Relaxed structures from a DFT study of an O vacancy near the interface of SiO2 on GaN(1-100)

They can include metastable forms and reference structures, such as a clean host or a free molecule. Learned potentials proposed many of the starting structures, and made any amorphous part.

A periodic cell (Ga80H4N80O69Si35), relaxed in HSE06:
268
Lattice="12.7344 0 0 0 10.3688 0 -0.7418 0.9081 25.2844" pbc="T T T"
N 10.893 4.712 0.401
Ga 10.906 2.734 0.579
N 4.57 4.842 0.647
Ga 1.399 8.056 0.585
N 10.859 9.898 0.632
N 1.468 10.051 0.609
Ga 1.407 2.808 0.707
N 7.707 4.615 0.698
N 1.398 4.758 0.68
Ga 10.934 7.946 0.657
Ga 7.735 8.024 0.699
Ga 4.594 2.886 0.819
Ga 4.553 8.061 0.808
N 4.627 10.018 0.836
Ga 7.732 2.702 0.942
N 7.701 9.994 0.906
Ga 12.522 0.246 1.496
Ga 9.337 5.367 1.537
Ga 12.48 5.433 1.466
N 12.507 2.197 1.574
Ga 2.967 5.49 1.607
N 9.342 7.318 1.623
N 12.557 7.386 1.579
Ga 9.354 0.218 1.715
Ga 2.991 0.286 1.701
N 2.985 2.237 1.696
N 9.409 2.163 1.718
Ga 6.169 5.43 1.658
N 2.918 7.431 1.673
N 6.159 7.373 1.692
Ga 6.152 0.271 1.842
N 6.117 2.209 1.84
N 12.506 4.791 3.347
Ga 12.51 2.827 3.416
N 2.973 4.814 3.443
N 9.35 4.778 3.413
Ga 12.538 8.009 3.419
N 12.531 9.975 3.373
Ga 9.376 2.824 3.516
Ga 2.971 2.857 3.514
N 6.155 4.803 3.499
Ga 2.943 8.028 3.504
Ga 6.161 8 3.528
Ga 9.353 7.973 3.464
N 9.356 9.932 3.518
N 2.97 9.985 3.506
Ga 6.154 2.854 3.613
N 6.153 9.95 3.614
Ga 1.352 5.43 4.344
Ga 10.947 5.42 4.344
Ga 10.966 0.223 4.378
Ga 1.355 0.251 4.373
N 1.357 2.208 4.381
N 7.781 2.188 4.448
N 10.963 2.181 4.409
Ga 4.55 5.443 4.408
Ga 7.773 5.421 4.392
N 1.358 7.381 4.413
N 4.542 7.388 4.427
N 7.767 7.366 4.421
N 10.961 7.37 4.383
Ga 4.545 0.247 4.463
Ga 7.776 0.227 4.452
N 4.542 2.203 4.464
Ga 1.365 2.833 6.221
Ga 10.944 2.826 6.236
N 1.367 4.79 6.196
N 4.563 4.793 6.245
N 7.766 4.782 6.234
N 10.94 4.784 6.198
Ga 10.96 8.004 6.23
N 1.373 9.972 6.213
N 10.955 9.959 6.219
Ga 4.557 2.839 6.28
Ga 7.771 2.827 6.273
Ga 1.375 8.015 6.25
Ga 4.551 8.014 6.27
Ga 7.763 8.005 6.259
N 4.551 9.965 6.277
N 7.763 9.958 6.274
Ga 2.955 5.427 7.143
Ga 12.52 5.421 7.149
N 2.953 2.192 7.151
N 6.167 2.191 7.168
N 9.361 2.187 7.182
N 12.522 2.188 7.155
Ga 6.17 5.421 7.157
Ga 9.361 5.415 7.155
N -0.196 7.374 7.2
N 2.957 7.38 7.202
N 6.154 7.373 7.17
N 9.371 7.367 7.154
Ga -0.203 10.6 7.154
Ga 2.952 10.605 7.163
Ga 6.156 10.601 7.165
Ga 9.367 10.599 7.155
Ga -0.22 2.828 8.982
Ga 2.963 2.829 8.975
Ga 6.169 2.83 8.998
Ga 9.345 2.824 9.022
N -0.217 4.785 8.992
N 2.96 4.787 8.977
N 6.175 4.784 8.998
N 9.357 4.775 8.999
Ga 6.151 8.005 9.01
Ga 9.377 8.005 8.986
N -0.2 9.957 8.985
N 2.963 9.962 8.991
N 6.151 9.956 8.987
N 9.357 9.961 8.984
Ga -0.175 8.007 9.053
Ga 2.964 8.016 9.058
N 1.371 2.171 9.865
N 4.569 2.176 9.874
N 10.937 2.19 9.937
Ga 1.374 5.444 9.912
Ga 4.564 5.428 9.886
Ga 7.774 5.393 9.943
N 7.774 7.347 9.864
N 10.959 7.355 9.946
Ga 1.384 10.573 9.93
Ga 4.557 10.583 9.911
Ga 7.746 10.61 9.877
Ga 10.949 10.598 9.902
N 7.744 2.199 9.954
Ga 10.932 5.401 9.955
N 4.558 7.379 9.983
N 1.407 7.389 10.073
Ga 1.374 2.86 11.646
Ga 4.555 2.833 11.677
N 1.365 4.823 11.722
N 4.568 4.79 11.691
Ga 7.79 8.015 11.651
N 1.391 9.921 11.748
N 4.54 9.945 11.73
N 10.951 9.937 11.711
N 7.734 9.961 11.675
Ga 7.716 2.818 11.818
Ga 10.941 2.835 11.774
N 7.791 4.76 11.805
N 10.908 4.783 11.809
Ga 4.59 8.009 11.848
Ga 10.967 7.989 11.767
Ga 1.423 8.002 12.003
N 2.947 2.216 12.525
N -0.169 2.136 12.613
N 9.34 2.128 12.637
N 6.267 7.316 12.614
Ga 9.337 10.564 12.593
N 6.094 2.123 12.731
Ga 2.988 5.395 12.665
Ga 6.155 5.355 12.67
N 9.34 7.395 12.655
Ga -0.2 10.541 12.669
Ga 6.144 10.531 12.662
Ga 2.962 10.605 12.711
Ga -0.209 5.35 12.756
Ga 9.346 5.41 12.833
N -0.226 7.312 12.893
N 3.118 7.355 13.102
H 9.377 2.405 13.617
Si 2.877 2.843 14.17
O 2.863 4.428 14.162
O 6.002 4.377 14.198
O 6.131 9.528 14.185
O -0.24 9.621 14.242
O 9.205 9.748 14.189
H 2.867 10.276 14.192
Si 0 2.735 14.258
Si 5.76 2.807 14.345
O -0.213 4.317 14.256
Si 6.404 7.959 14.254
Si 9.253 8.155 14.258
Si 12.178 8.079 14.487
O 9.415 4.962 14.609
O 1.481 2.282 14.779
O 4.265 2.342 14.823
O 5.237 7.087 14.949
Si 3.66 7.486 14.874
O 7.858 7.59 14.89
O 10.646 7.719 14.935
O 11.569 1.903 15.021
O 6.67 2.097 15.447
O 3.689 8.932 15.646
O 0.269 7.446 15.71
O 2.911 6.445 15.848
Si 9.344 4.655 16.189
Si 11.268 2.188 16.587
O 10.421 3.537 16.647
O 7.935 3.993 16.581
Si 7.201 2.611 16.882
O -0.013 2.487 17.206
O 9.513 5.882 17.229
Si 3.901 9.222 17.244
Si 0.171 7.618 17.328
O 10.576 0.94 17.354
O 8.021 1.318 17.366
Si 2.862 6.463 17.476
O 0.382 9.198 17.619
O 2.768 10.326 17.601
O 1.325 6.657 17.919
O 3.707 7.763 17.938
O 5.277 9.748 17.933
O 6.141 2.992 18.027
O 11.547 7.198 18.03
O 3.474 5.162 18.201
Si 9.245 0.901 18.317
Si 10.099 6.694 18.488
Si 1.451 10.024 18.493
Si 0.424 2.5 18.751
O 9.124 7.953 18.75
O 1.626 3.512 18.929
O 0.849 0.994 19.138
Si 3.039 4.092 19.343
O 9.407 2.137 19.373
Si 5.676 2.636 19.523
O 4.093 2.895 19.497
Si 8.711 9.295 19.546
Si 5.669 9.933 19.52
O 11.926 3.048 19.62
O 1.913 9.037 19.655
O 7.092 9.195 19.817
O 5.976 1.105 19.851
O 10.287 5.89 19.896
Si 10.618 2.504 20.38
O 4.411 9.522 20.479
O 6.42 3.475 20.697
O 2.934 4.751 20.808
Si 2.975 8.825 20.83
O 9.567 9.358 20.947
O 3.285 7.274 20.978
O 11.08 1.13 21.058
O 8.084 5.462 21.131
O 5.367 5.776 21.24
O 10.074 3.675 21.336
Si 9.692 5.246 21.258
Si 6.65 4.832 21.532
Si 3.777 5.888 21.556
O -0.611 9.089 21.725
Si 10.812 10.059 21.73
O 2.117 9.277 22.117
O 10.296 5.853 22.668
Si 0.633 9.361 22.767
O 3.42 5.783 23.142
O 0.318 10.927 23.134
O 6.718 4.696 23.152
O 10.504 10.426 23.267
O 8.21 11.046 23.832
O 2.632 0.922 23.868
O 5.429 11.085 23.897
O 8.253 6.64 23.974
Si 9.861 6.498 24.096
O 5.606 6.8 24.121
O 0.589 8.48 24.116
Si 9.749 1.035 24.269
Si 1.103 1.324 24.282
Si 6.891 5.861 24.252
O 10.095 2.6 24.35
O 0.799 2.885 24.385
Si 4.019 6.616 24.38
O 10.443 7.943 24.379
Si 6.863 1.179 24.549
Si 4.038 1.317 24.517
O 3.475 8.1 24.531
H 7.003 8.738 24.468
O 4.091 2.909 24.562
O 6.956 2.751 24.662
H 0.696 5.988 24.995

A periodic cell (Ga160H8N160O139Si70, charge +2), relaxed in HSE06:
537
Lattice="12.7344 10.3688 0 -12.7344 10.3688 0 -0.7418 0.9081 25.2844" pbc="T T T"
N -1.843 4.717 0.446
N -1.84 15.089 0.4
Ga -1.836 2.745 0.62
N 4.57 4.84 0.637
Ga 1.384 8.056 0.615
N -1.889 9.904 0.65
N 10.844 9.902 0.645
N -11.282 10.047 0.599
N 1.458 10.047 0.609
Ga -1.83 13.103 0.584
N 4.58 15.211 0.644
Ga 1.394 18.424 0.601
Ga 1.397 2.809 0.701
N -5.018 4.615 0.709
N 1.39 4.759 0.684
Ga -4.998 8.028 0.703
Ga -1.807 7.951 0.678
Ga 7.726 8.02 0.707
Ga 1.404 13.17 0.698
N -5.022 14.987 0.692
N 1.399 15.123 0.675
Ga -1.807 18.316 0.663
Ga -8.184 8.062 0.807
Ga 4.544 8.058 0.807
N -8.12 10.018 0.829
N 4.616 10.013 0.83
Ga -8.147 13.251 0.812
Ga 4.591 13.251 0.811
N -5.044 9.999 0.903
N 7.691 9.987 0.91
Ga -5.009 13.071 0.944
Ga 7.727 13.069 0.951
Ga -0.219 0.249 1.506
Ga -0.252 5.437 1.494
Ga -0.22 10.617 1.504
Ga -3.399 15.737 1.546
Ga -0.248 15.799 1.473
N -0.229 2.196 1.582
Ga -3.401 5.374 1.567
Ga 2.963 5.486 1.605
N -3.398 7.322 1.639
N -0.188 7.388 1.602
N -0.23 12.568 1.572
Ga 2.97 15.854 1.602
N -3.396 17.686 1.623
N -0.186 17.754 1.577
Ga -6.562 5.431 1.666
Ga 6.165 5.427 1.658
N -6.577 7.375 1.689
N 2.914 7.427 1.673
N 6.151 7.369 1.69
Ga -3.394 10.59 1.725
Ga 9.337 10.588 1.733
Ga -9.753 10.656 1.695
Ga 2.982 10.655 1.699
N -3.332 12.536 1.716
N 9.397 12.53 1.735
N -9.76 12.606 1.688
N 2.981 12.605 1.69
N 2.916 17.797 1.668
Ga -6.593 10.641 1.839
Ga 6.138 10.639 1.843
N -6.626 12.58 1.835
N 6.11 12.577 1.838
N -0.231 15.16 3.346
Ga -0.227 2.828 3.425
N -3.388 4.778 3.431
N -0.231 4.79 3.363
N 2.969 4.812 3.441
Ga -0.204 8.014 3.437
N -0.21 9.978 3.379
Ga -0.227 13.195 3.416
N -3.387 15.147 3.413
N 2.972 15.182 3.438
Ga -0.202 18.377 3.422
N -0.209 20.342 3.374
Ga -3.367 2.825 3.53
Ga 2.965 2.856 3.508
Ga -9.793 8.026 3.501
Ga -6.577 8.002 3.528
Ga -3.387 7.977 3.477
Ga 2.938 8.027 3.506
Ga 6.153 7.999 3.528
Ga 9.347 7.971 3.468
N -3.386 9.935 3.525
N 9.349 9.929 3.527
N -9.771 9.984 3.499
N 2.963 9.984 3.504
Ga -3.364 13.193 3.517
Ga 2.966 13.225 3.509
N -6.583 15.171 3.494
N 6.155 15.172 3.502
N 6.144 9.948 3.612
N -6.588 9.951 3.61
Ga -6.587 13.221 3.61
Ga 6.147 13.222 3.613
Ga 1.351 5.431 4.348
Ga -1.79 15.788 4.344
Ga 1.352 15.798 4.34
N -1.776 2.181 4.413
N 1.355 2.206 4.38
Ga -4.967 5.424 4.401
Ga -1.79 5.423 4.357
Ga 4.546 5.442 4.404
N -8.196 7.388 4.424
N -4.974 7.368 4.427
N -1.78 7.373 4.396
N 1.355 7.382 4.419
N 4.536 7.387 4.426
N 7.761 7.365 4.418
Ga -11.382 10.619 4.371
Ga -1.775 10.595 4.384
Ga 1.35 10.621 4.375
Ga 10.961 10.592 4.381
N -4.959 12.557 4.445
N -1.776 12.552 4.408
N 1.353 12.577 4.378
Ga -4.967 15.79 4.39
Ga 4.548 15.812 4.406
N -1.778 17.738 4.381
N 1.355 17.749 4.408
Ga -8.196 10.616 4.459
Ga -4.967 10.598 4.455
Ga 4.536 10.616 4.462
Ga 7.765 10.596 4.455
N -8.199 12.571 4.457
N 4.535 12.571 4.46
N 7.772 12.555 4.45
Ga -1.794 2.828 6.237
Ga 1.364 2.834 6.217
N -4.972 4.783 6.24
N -1.798 4.784 6.207
N 1.363 4.79 6.199
N 4.559 4.793 6.241
Ga -1.78 8.008 6.239
N -11.364 9.971 6.21
N -1.785 9.962 6.225
N 1.366 9.973 6.216
N 10.951 9.959 6.22
Ga -1.794 13.196 6.235
Ga 1.361 13.202 6.217
N -4.972 15.151 6.23
N -1.797 15.153 6.195
N 1.366 15.159 6.191
N 4.562 15.162 6.243
Ga -1.778 18.373 6.227
Ga 1.372 18.383 6.245
Ga -8.186 8.014 6.267
Ga -4.976 8.008 6.263
Ga 1.37 8.017 6.254
Ga 4.544 8.015 6.268
Ga 7.757 8.005 6.255
N -8.186 9.965 6.274
N -4.975 9.96 6.278
N 4.543 9.965 6.277
N 7.757 9.957 6.275
Ga -8.18 13.208 6.272
Ga -4.967 13.197 6.269
Ga 4.551 13.208 6.275
Ga 7.765 13.197 6.272
Ga 2.952 5.43 7.138
Ga 9.363 10.6 7.15
N -9.783 12.56 7.142
N 2.948 12.561 7.146
Ga -6.569 15.791 7.149
Ga -3.377 15.784 7.148
Ga -0.216 15.791 7.141
Ga 2.953 15.797 7.137
N -3.369 17.737 7.149
Ga -0.205 20.97 7.149
N -0.214 2.188 7.152
Ga -3.377 5.418 7.158
Ga -0.217 5.425 7.151
N -6.585 7.374 7.172
N -3.369 7.369 7.162
N -0.2 7.376 7.208
N 2.952 7.382 7.204
N 6.148 7.373 7.165
Ga -9.784 10.605 7.158
Ga -6.582 10.602 7.163
Ga -3.371 10.601 7.158
Ga -0.208 10.602 7.158
Ga 2.945 10.606 7.162
Ga 6.149 10.602 7.16
N -6.571 12.56 7.163
N -3.377 12.558 7.181
N -0.216 12.558 7.155
N 6.161 12.56 7.164
N 9.356 12.556 7.179
Ga 6.166 15.792 7.156
N -0.198 17.743 7.195
N 2.954 17.749 7.199
Ga -0.22 2.832 8.971
N -3.379 4.777 9.005
N -0.222 4.789 8.999
N 2.955 4.79 8.973
Ga -6.586 8.008 9.008
Ga -3.362 8.01 8.989
Ga 6.144 8.008 9.001
N -9.771 9.963 8.987
N -6.584 9.958 8.988
N -3.379 9.965 8.992
N -0.206 9.959 8.993
N 2.953 9.964 8.993
N 6.145 9.958 8.983
N 9.354 9.965 8.982
Ga -9.769 13.2 8.958
Ga -6.565 13.201 8.989
Ga -3.389 13.195 9.018
Ga -0.223 13.198 8.978
Ga 2.959 13.199 8.965
Ga 6.165 13.202 8.988
Ga 9.343 13.196 9.012
N -3.379 15.146 8.993
N -6.563 15.155 8.992
N -0.217 15.156 8.986
N 2.961 15.157 8.972
N 6.177 15.155 9
Ga -3.363 18.377 8.976
Ga -0.177 18.379 9.043
N -0.2 20.328 8.983
Ga -0.181 8.012 9.058
Ga 2.957 8.02 9.056
Ga 2.963 18.386 9.05
N 1.373 2.171 9.848
N -1.798 2.194 9.928
Ga -4.961 5.398 9.942
Ga 4.56 5.433 9.871
Ga 1.372 5.452 9.904
N -4.964 7.349 9.869
N 7.767 7.352 9.856
Ga -11.349 10.574 9.92
Ga -8.179 10.585 9.906
Ga -4.992 10.613 9.877
Ga -1.789 10.601 9.91
Ga 1.376 10.576 9.935
Ga 4.55 10.585 9.901
Ga 7.739 10.614 9.863
Ga 10.948 10.602 9.889
N -8.168 12.547 9.862
N 1.369 12.541 9.862
N 4.566 12.545 9.863
N -1.799 12.562 9.941
N 7.742 12.571 9.945
Ga -4.963 15.767 9.927
Ga -1.802 15.774 9.938
Ga 1.374 15.816 9.899
Ga 4.563 15.8 9.876
N -1.779 17.729 9.937
Ga -1.807 5.407 9.954
N -8.18 7.381 9.981
N -1.781 7.358 9.959
N 4.552 7.383 9.979
N -4.991 12.571 9.952
N 1.401 7.394 10.083
N 1.405 17.761 10.069
Ga 1.392 2.869 11.612
Ga 7.777 8.025 11.636
Ga 1.375 13.232 11.635
N 1.364 4.829 11.719
N 4.563 4.797 11.678
Ga -4.951 8.016 11.652
N -11.338 9.926 11.746
N -8.195 9.949 11.73
N -1.788 9.94 11.727
N 4.531 9.949 11.724
N -5.004 9.961 11.679
N 7.726 9.97 11.665
N 10.953 9.951 11.706
Ga -8.177 13.208 11.655
Ga 4.55 13.204 11.655
N 1.368 15.197 11.711
N 4.572 15.158 11.684
Ga -1.774 18.372 11.748
Ga -1.793 2.838 11.753
N -4.937 4.759 11.816
N -1.829 4.784 11.822
Ga -8.148 8.013 11.84
Ga -1.777 7.993 11.776
Ga 4.58 8.015 11.838
N 1.38 9.927 11.763
Ga -5.016 13.195 11.808
Ga -1.793 13.212 11.773
Ga 7.718 13.186 11.797
N -4.942 15.141 11.795
N -1.822 15.163 11.795
Ga 1.412 8.009 12.007
Ga 1.422 18.374 11.988
N -9.784 12.591 12.515
N 2.952 12.588 12.516
N -0.155 2.144 12.587
N -6.474 7.315 12.613
N 6.257 7.33 12.612
Ga 6.135 10.528 12.647
Ga -3.406 10.572 12.596
Ga 9.33 10.569 12.573
N -3.395 12.506 12.64
N -0.165 12.513 12.618
N 9.344 12.502 12.625
Ga -6.582 15.74 12.644
Ga 2.987 15.768 12.647
N -3.404 17.794 12.642
Ga -0.206 5.368 12.74
Ga 2.991 5.405 12.652
N -3.406 7.379 12.672
Ga -6.592 10.533 12.666
Ga -0.207 10.54 12.695
Ga -9.766 10.606 12.71
Ga 2.959 10.607 12.71
N -6.644 12.501 12.713
N 6.098 12.491 12.715
Ga -0.208 15.742 12.731
Ga 6.15 15.728 12.658
Ga -0.193 20.904 12.655
Ga -3.388 5.399 12.839
Ga -3.384 15.811 12.791
N -0.239 7.316 12.91
N -0.236 17.702 12.882
N 3.11 7.362 13.106
N 3.113 17.724 13.097
H -3.365 12.779 13.622
H 9.367 12.784 13.603
O 2.916 14.803 14.149
Si 0.062 2.772 14.186
O 2.855 4.441 14.153
Si 6.388 7.97 14.249
O -6.612 9.517 14.188
O 6.115 9.542 14.186
O -3.552 9.748 14.191
O 9.189 9.779 14.185
H -9.859 10.284 14.196
H 2.88 10.284 14.195
Si 0.044 13.148 14.237
Si -9.839 13.226 14.151
Si 2.898 13.22 14.155
O -0.157 14.729 14.24
O 6.041 14.743 14.197
O -6.757 14.773 14.174
Si -3.499 18.551 14.243
O -0.219 4.335 14.256
Si -6.346 7.947 14.253
Si -3.507 8.16 14.262
O -0.262 9.608 14.273
Si -6.984 13.202 14.31
Si 5.757 13.179 14.303
O -0.244 20.006 14.252
Si -0.589 8.065 14.51
Si -0.574 18.457 14.473
O -3.24 15.438 14.58
O -3.288 4.836 14.671
O 1.499 2.3 14.779
O -8.466 12.723 14.815
O 1.509 12.672 14.779
O 4.28 12.707 14.814
O -7.507 7.057 14.942
Si 3.644 7.484 14.873
O -4.892 7.567 14.899
O 7.847 7.614 14.887
Si 3.65 17.83 14.864
O -2.108 18.13 14.934
O -1.081 1.929 15.008
O 5.224 7.101 14.957
O -2.128 7.703 14.951
O -1.099 12.364 15.066
O -6.069 12.511 15.41
O 6.662 12.491 15.447
O -9.031 8.893 15.668
O 3.67 8.923 15.675
O 0.217 17.781 15.702
O 2.876 6.45 15.845
O 0.177 7.382 15.751
O 2.876 16.793 15.827
Si -3.37 15.119 16.14
Si -3.473 4.614 16.228
O -4.806 14.489 16.459
Si -1.253 2.106 16.555
Si -1.351 12.746 16.608
O -2.291 14.032 16.653
O 7.82 14.452 16.692
O -2.607 3.15 16.766
Si -5.454 13.069 16.783
Si 7.038 13.057 16.885
O -4.485 11.842 17.104
O -3.233 16.325 17.235
O 0.014 2.679 17.294
O -3 5.647 17.345
Si -8.791 9.134 17.267
Si 3.858 9.178 17.271
O 0.064 13.123 17.273
Si 0.156 17.964 17.311
Si 0.113 7.579 17.365
O 10.706 11.334 17.425
O -1.948 11.481 17.409
O 8.046 11.876 17.418
Si 2.808 6.425 17.471
Si 2.821 16.761 17.451
O 0.385 9.156 17.587
O -9.896 10.265 17.643
O 0.435 19.536 17.571
O 2.767 10.308 17.661
O 1.263 6.581 17.924
O -9.046 7.672 17.944
Si 9.485 12.312 17.859
O 1.278 16.967 17.9
O 3.628 7.731 17.967
O -7.411 9.631 17.973
O 5.253 9.661 18.002
O 5.99 13.319 18.048
O -6.417 13.366 18.027
O 3.392 15.417 18.141
O -1.221 17.666 18.082
O 3.469 5.129 18.166
O -1.242 7.252 18.163
Si -3.376 11.445 18.162
Si -11.231 9.942 18.485
Si 1.407 9.999 18.492
Si -2.599 17.004 18.526
Si -2.569 6.504 18.665
O -3.654 9.988 18.718
Si 0.518 2.463 18.836
Si 0.395 12.886 18.832
O -3.698 18.207 18.937
O 1.751 3.409 19.006
O -3.777 7.48 19.092
O -11.883 11.289 19.065
O 0.77 11.341 19.076
O 1.596 13.836 19.207
Si 3.161 4.052 19.34
O -3.392 12.581 19.317
O 9.513 12.855 19.334
Si 3.024 14.468 19.412
Si -6.904 12.977 19.503
O -8.488 13.252 19.457
Si -7.059 9.902 19.559
Si 5.525 9.912 19.587
Si 5.645 12.972 19.594
O 1.82 9.015 19.679
O -0.863 13.331 19.724
O 4.077 13.27 19.657
O 1.909 19.32 19.666
O -0.659 2.925 19.82
Si -4.153 8.896 19.781
O -6.593 11.43 19.782
O 5.982 11.42 19.856
O -2.391 16.193 19.916
O -2.245 5.619 19.998
O -5.766 9 19.99
O 6.913 9.053 20.029
Si 8.423 8.666 20.103
Si -2.217 12.807 20.406
Si -2.044 2.465 20.475
O 4.277 9.572 20.538
O -8.4 9.716 20.472
O -6.204 13.846 20.688
O 6.494 13.774 20.712
O 3.042 4.711 20.799
O 2.972 15.289 20.781
O 3.302 7.255 20.939
Si 2.869 8.782 20.858
Si -9.743 8.871 20.854
O 10.81 11.286 20.868
O -1.905 11.361 21.014
O -3.293 9.112 21.149
O -4.62 15.929 21.11
O 3.534 17.768 21.065
O -4.522 5.306 21.184
O 5.42 5.795 21.224
O 9.4 9.167 21.216
O 5.476 16.098 21.206
Si -3.024 15.574 21.292
Si -2.922 5.106 21.391
O -2.748 13.989 21.375
Si 3.823 5.886 21.549
Si -6.037 15.212 21.524
O -2.535 3.528 21.556
Si 6.73 15.138 21.56
Si 3.903 16.317 21.567
O -0.688 9.042 21.758
Si -2.044 9.949 21.788
O -0.673 19.414 21.757
Si -1.982 20.355 21.811
O -10.667 9.27 22.106
O 2.029 9.18 22.154
O -2.42 16.209 22.677
O -2.351 5.789 22.759
Si 0.549 9.326 22.804
Si 0.605 19.72 22.782
O 3.44 5.788 23.122
O -12.437 10.929 23.105
O 0.291 10.908 23.132
O -5.954 15.065 23.133
O 3.502 16.148 23.131
O 6.727 15.045 23.177
O -2.243 10.406 23.314
O 10.511 10.504 23.286
O 8.198 11.043 23.831
O -4.537 11.067 23.829
O -7.321 11.086 23.891
O 5.418 11.08 23.891
O -10.123 11.282 23.857
O 2.618 11.272 23.852
O -4.454 6.601 23.953
O -4.473 17.016 23.952
O -7.095 6.812 24.127
O 5.614 6.78 24.093
Si -2.867 16.868 24.112
O 0.566 18.848 24.126
Si -2.853 6.482 24.15
O 0.526 8.457 24.156
Si -5.824 5.856 24.268
Si -3.002 11.408 24.291
Si 9.716 11.437 24.313
Si -11.651 11.689 24.275
Si 1.089 11.676 24.276
Si -5.828 16.227 24.252
O -2.679 2.627 24.381
O 0.769 2.877 24.375
Si 4.027 6.613 24.377
O -2.299 7.94 24.402
O -2.645 12.971 24.353
O 0.789 13.239 24.376
Si 4.051 16.99 24.388
O -2.309 18.334 24.356
O -9.248 8.1 24.523
O 3.487 8.099 24.521
H -5.69 8.733 24.474
H 6.995 8.73 24.475
Si -5.889 11.555 24.548
Si -8.715 11.683 24.509
Si 4.02 11.676 24.511
O -8.673 13.275 24.549
Si 6.846 11.54 24.559
O 4.074 13.268 24.553
O -5.813 13.129 24.659
O 6.949 13.11 24.672
H 0.676 6.001 25.003
H 0.694 16.356 24.992
